First-principles data

Task: estimate the HSE06 + SOC result for In0.0625Al0.9375P/In0.375Ga0.625P on In0.375Ga0.625P(001).
Answer: CBM of In₀.₃₇₅Ga₀.₆₂₅P relative to In₀.₀₆₂₅Al₀.₉₃₇₅P 0.487 eV, VBM of In₀.₀₆₂₅Al₀.₉₃₇₅P relative to In₀.₃₇₅Ga₀.₆₂₅P -0.442 eV, calculated energy gap of In₀.₀₆₂₅Al₀.₉₃₇₅P 2.01 eV and calculated energy gap of In₀.₃₇₅Ga₀.₆₂₅P 2.06 eV

Task: estimate the HSE06 + SOC result for Zn0.375Cd0.625Se/Zn0.25Cd0.4375Mg0.3125S0.625Se0.1875Te0.1875 on InP(001).
Answer: CBM of Zn₀.₂₅Cd₀.₄₃₇₅Mg₀.₃₁₂₅S₀.₆₂₅Se₀.₁₈₇₅Te₀.₁₈₇₅ relative to Zn₀.₃₇₅Cd₀.₆₂₅Se 0.370 eV, VBM of Zn₀.₃₇₅Cd₀.₆₂₅Se relative to Zn₀.₂₅Cd₀.₄₃₇₅Mg₀.₃₁₂₅S₀.₆₂₅Se₀.₁₈₇₅Te₀.₁₈₇₅ 0.0103 eV, calculated energy gap of Zn₀.₃₇₅Cd₀.₆₂₅Se 1.62 eV and calculated energy gap of Zn₀.₂₅Cd₀.₄₃₇₅Mg₀.₃₁₂₅S₀.₆₂₅Se₀.₁₈₇₅Te₀.₁₈₇₅ 2.00 eV

Q: What does a dielectric-dependent hybrid + SOC give for the junction between β-(AlₓGa₁₋ₓ)₂O₃ (x = 0.375) and β-Al₀.₂₅In₀.₂₅Ga₁.₅O₃, pseudomorphic on β-Ga₂O₃(2̄01)?
A: The CBM of β-Al₀.₂₅In₀.₂₅Ga₁.₅O₃ relative to β-Al₀.₇₅Ga₁.₂₅O₃ is -0.457 eV, the calculated energy gap of β-Al₀.₇₅Ga₁.₂₅O₃ is 5.73 eV and the calculated energy gap of β-Al₀.₂₅In₀.₂₅Ga₁.₅O₃ is 5.05 eV.

Q: What does a dielectric-dependent hybrid + SOC give for the junction between PbSnO₃ and SrₓPb₁₋ₓSnO₃ (x = 0.5), pseudomorphic on Ba₀.₅Ca₀.₅HfO₃(001) (remark: this method failed a lab check: barrier for electrons)?
A: The CBM of Sr₀.₅Pb₀.₅SnO₃ relative to PbSnO₃ is 0.0849 eV.

Task: estimate the HSE06 + SOC result for the junction between Si₁₋ₓGeₓ (x = 0.125) and Si, pseudomorphic on Si₀.₇₅Ge₀.₂₅(001).
Answer: CBM of Si relative to Si₀.₈₇₅Ge₀.₁₂₅ -0.0990 eV, VBM of Si₀.₈₇₅Ge₀.₁₂₅ relative to Si 0.0632 eV, calculated energy gap of Si₀.₈₇₅Ge₀.₁₂₅ 0.997 eV and calculated energy gap of Si 0.961 eV

Task: estimate the HSE06 + SOC result for Zn0.0625Cd0.4375Mg0.5Se/Cd0.375Mg0.625Te on Zn0.6875Cd0.3125Te(110).
Answer: CBM of Cd₀.₃₇₅Mg₀.₆₂₅Te relative to Zn₀.₀₆₂₅Cd₀.₄₃₇₅Mg₀.₅Se 0.929 eV, VBM of Zn₀.₀₆₂₅Cd₀.₄₃₇₅Mg₀.₅Se relative to Cd₀.₃₇₅Mg₀.₆₂₅Te -0.772 eV, calculated energy gap of Zn₀.₀₆₂₅Cd₀.₄₃₇₅Mg₀.₅Se 2.00 eV and calculated energy gap of Cd₀.₃₇₅Mg₀.₆₂₅Te 2.15 eV

Q: What does HSE06 + SOC give for the junction between GaAs and In₀.₄₃₇₅Ga₀.₅₆₂₅As₀.₃₁₂₅P₀.₆₈₇₅, pseudomorphic on GaAs(001)?
A: The CBM of In₀.₄₃₇₅Ga₀.₅₆₂₅As₀.₃₁₂₅P₀.₆₈₇₅ relative to GaAs is 0.0342 eV, the VBM of GaAs relative to In₀.₄₃₇₅Ga₀.₅₆₂₅As₀.₃₁₂₅P₀.₆₈₇₅ is 0.227 eV, the calculated energy gap of GaAs is 1.30 eV and the calculated energy gap of In₀.₄₃₇₅Ga₀.₅₆₂₅As₀.₃₁₂₅P₀.₆₈₇₅ is 1.57 eV.

Q: What does HSE06 + SOC give for the junction between Ge and AlₓGa₁₋ₓAs (x = 0.625), pseudomorphic on Ge(110) (remark: this method failed a lab check: barrier for electrons)?
A: The CBM of Al₀.₆₂₅Ga₀.₃₇₅As relative to Ge is 0.238 eV.

Q: What does HSE06 + SOC give for Si/Si0.21875Ge0.78125 on Si(001)?
A: The CBM of Si₀.₂₁₈₇₅Ge₀.₇₈₁₂₅ relative to Si is 0.286 eV, the VBM of Si relative to Si₀.₂₁₈₇₅Ge₀.₇₈₁₂₅ is -0.820 eV, the calculated energy gap of Si is 1.12 eV and the calculated energy gap of Si₀.₂₁₈₇₅Ge₀.₇₈₁₂₅ is 0.590 eV.

Task: estimate the HSE06 + SOC result for the junction between GaN and InₓAl₁₋ₓN (x = 0.1875), pseudomorphic on ZnO(0001).
Answer: CBM of In₀.₁₈₇₅Al₀.₈₁₂₅N relative to GaN 0.387 eV, calculated energy gap of GaN 3.04 eV and calculated energy gap of In₀.₁₈₇₅Al₀.₈₁₂₅N 3.67 eV

Task: estimate the HSE06 + SOC result for Hg0.625Cd0.375Te/CdTe on CdTe(001).
Answer: CBM of CdTe relative to Hg₀.₆₂₅Cd₀.₃₇₅Te 0.749 eV, VBM of Hg₀.₆₂₅Cd₀.₃₇₅Te relative to CdTe 0.308 eV, calculated energy gap of Hg₀.₆₂₅Cd₀.₃₇₅Te 0.210 eV and calculated energy gap of CdTe 1.27 eV

Task: estimate the a dielectric-dependent hybrid + SOC result for the junction between PbSnₓTi₁₋ₓO₃ (x = 0.5) and LaAlₓY₁₋ₓO₃ (x = 0.5), pseudomorphic on SrTiO₃(001) (remark: this method failed a lab check: barrier for electrons).
Answer: CBM of LaAl₀.₅Y₀.₅O₃ relative to PbSn₀.₅Ti₀.₅O₃ 2.58 eV

Task: estimate the HSE06 + SOC result for the junction between GaAs and In₀.₁₂₅Al₀.₅Ga₀.₃₇₅As, pseudomorphic on GaAs(001).
Answer: CBM of In₀.₁₂₅Al₀.₅Ga₀.₃₇₅As relative to GaAs 0.311 eV, VBM of GaAs relative to In₀.₁₂₅Al₀.₅Ga₀.₃₇₅As 0.238 eV, calculated energy gap of GaAs 1.30 eV and calculated energy gap of In₀.₁₂₅Al₀.₅Ga₀.₃₇₅As 1.85 eV

Task: estimate the HSE06 + SOC result for Zn0.5Cd0.5Se/Cd0.9375Mg0.0625S0.3125Se0.6875 on InP(001).
Answer: CBM of Cd₀.₉₃₇₅Mg₀.₀₆₂₅S₀.₃₁₂₅Se₀.₆₈₇₅ relative to Zn₀.₅Cd₀.₅Se -0.235 eV, VBM of Zn₀.₅Cd₀.₅Se relative to Cd₀.₉₃₇₅Mg₀.₀₆₂₅S₀.₃₁₂₅Se₀.₆₈₇₅ 0.110 eV, calculated energy gap of Zn₀.₅Cd₀.₅Se 1.75 eV and calculated energy gap of Cd₀.₉₃₇₅Mg₀.₀₆₂₅S₀.₃₁₂₅Se₀.₆₈₇₅ 1.63 eV

Task: estimate the HSE06 + SOC result for the junction between Al₀.₈₇₅Ga₀.₁₂₅P₀.₆₈₇₅Sb₀.₃₁₂₅ and AlAs₁₋ₓPₓ (x = 0.9375), pseudomorphic on AlAs₀.₄₃₇₅P₀.₅₆₂₅(110).
Answer: CBM of AlAs₀.₀₆₂₅P₀.₉₃₇₅ relative to Al₀.₈₇₅Ga₀.₁₂₅P₀.₆₈₇₅Sb₀.₃₁₂₅ 0.00190 eV, VBM of Al₀.₈₇₅Ga₀.₁₂₅P₀.₆₈₇₅Sb₀.₃₁₂₅ relative to AlAs₀.₀₆₂₅P₀.₉₃₇₅ 0.976 eV, calculated energy gap of Al₀.₈₇₅Ga₀.₁₂₅P₀.₆₈₇₅Sb₀.₃₁₂₅ 1.16 eV and calculated energy gap of AlAs₀.₀₆₂₅P₀.₉₃₇₅ 2.13 eV

Q: What does HSE06 + SOC give for the junction between InₓAl₁₋ₓP (x = 0.75) and InₓAl₁₋ₓAs (x = 0.3125), pseudomorphic on GaAs(110)?
A: The CBM of In₀.₃₁₂₅Al₀.₆₈₇₅As relative to In₀.₇₅Al₀.₂₅P is -0.101 eV, the VBM of In₀.₇₅Al₀.₂₅P relative to In₀.₃₁₂₅Al₀.₆₈₇₅As is -0.270 eV, the calculated energy gap of In₀.₇₅Al₀.₂₅P is 1.93 eV and the calculated energy gap of In₀.₃₁₂₅Al₀.₆₈₇₅As is 1.56 eV.

Task: estimate the HSE06 + SOC result for the junction between InₓGa₁₋ₓAs (x = 0.8125) and InₓAl₁₋ₓAs (x = 0.5625), pseudomorphic on In₀.₆₂₅Al₀.₃₇₅As(001).
Answer: CBM of In₀.₅₆₂₅Al₀.₄₃₇₅As relative to In₀.₈₁₂₅Ga₀.₁₈₇₅As 0.551 eV, VBM of In₀.₈₁₂₅Ga₀.₁₈₇₅As relative to In₀.₅₆₂₅Al₀.₄₃₇₅As 0.280 eV, calculated energy gap of In₀.₈₁₂₅Ga₀.₁₈₇₅As 0.412 eV and calculated energy gap of In₀.₅₆₂₅Al₀.₄₃₇₅As 1.24 eV

Q: What does HSE06 + SOC give for the junction between CdSe and Cd₀.₆₂₅Mg₀.₃₇₅Se₀.₈₇₅Te₀.₁₂₅, pseudomorphic on Zn₀.₁₂₅Cd₀.₈₇₅Se(001)?
A: The CBM of Cd₀.₆₂₅Mg₀.₃₇₅Se₀.₈₇₅Te₀.₁₂₅ relative to CdSe is 0.465 eV, the VBM of CdSe relative to Cd₀.₆₂₅Mg₀.₃₇₅Se₀.₈₇₅Te₀.₁₂₅ is -0.0158 eV, the calculated energy gap of CdSe is 1.37 eV and the calculated energy gap of Cd₀.₆₂₅Mg₀.₃₇₅Se₀.₈₇₅Te₀.₁₂₅ is 1.82 eV.

Task: estimate the HSE06 + SOC result for the junction between GaAs₁₋ₓSbₓ (x = 0.75) and InAs, pseudomorphic on InP(001).
Answer: CBM of InAs relative to GaAs₀.₂₅Sb₀.₇₅ -0.791 eV, VBM of GaAs₀.₂₅Sb₀.₇₅ relative to InAs 0.476 eV, calculated energy gap of GaAs₀.₂₅Sb₀.₇₅ 0.634 eV and calculated energy gap of InAs 0.319 eV

Task: estimate the a dielectric-dependent hybrid + SOC result for the junction between LaScO₃ and BaₓPb₁₋ₓSnO₃ (x = 0.5), pseudomorphic on Ba₀.₅Pb₀.₅SnO₃(001) (remark: this method failed a lab check: barrier for electrons).
Answer: CBM of Ba₀.₅Pb₀.₅SnO₃ relative to LaScO₃ -3.07 eV

Task: estimate the HSE06 + SOC result for InAs0.3125Sb0.6875/In0.4375Al0.5625Sb on In0.4375Al0.5625Sb(001) (remark: a layer has next to no gap).
Answer: CBM of In₀.₄₃₇₅Al₀.₅₆₂₅Sb relative to InAs₀.₃₁₂₅Sb₀.₆₈₇₅ 1.00 eV, VBM of InAs₀.₃₁₂₅Sb₀.₆₈₇₅ relative to In₀.₄₃₇₅Al₀.₅₆₂₅Sb 0.173 eV, calculated energy gap of InAs₀.₃₁₂₅Sb₀.₆₈₇₅ -0.0559 eV and calculated energy gap of In₀.₄₃₇₅Al₀.₅₆₂₅Sb 1.12 eV

Task: estimate the HSE06 + SOC result for the junction between InAs and Zn₀.₅Cd₀.₅Se₀.₆₈₇₅Te₀.₃₁₂₅, pseudomorphic on InAs(110) (remark: this method failed a lab check: barrier for electrons).
Answer: CBM of Zn₀.₅Cd₀.₅Se₀.₆₈₇₅Te₀.₃₁₂₅ relative to InAs 0.536 eV

Q: What does a dielectric-dependent hybrid + SOC give for the junction between BaHfₓGe₁₋ₓO₃ (x = 0.5) and BaSnₓTi₁₋ₓO₃ (x = 0.5), pseudomorphic on Ba₀.₅Pb₀.₅Sn₀.₅Ti₀.₅O₃(001) (remark: this method failed a lab check: barrier for electrons)?
A: The CBM of BaSn₀.₅Ti₀.₅O₃ relative to BaHf₀.₅Ge₀.₅O₃ is -1.38 eV.

Q: What does HSE06 + SOC give for GaAs/In0.5625Al0.4375P on GaAs(001)?
A: The CBM of In₀.₅₆₂₅Al₀.₄₃₇₅P relative to GaAs is 0.217 eV, the VBM of GaAs relative to In₀.₅₆₂₅Al₀.₄₃₇₅P is 0.682 eV, the calculated energy gap of GaAs is 1.30 eV and the calculated energy gap of In₀.₅₆₂₅Al₀.₄₃₇₅P is 2.20 eV.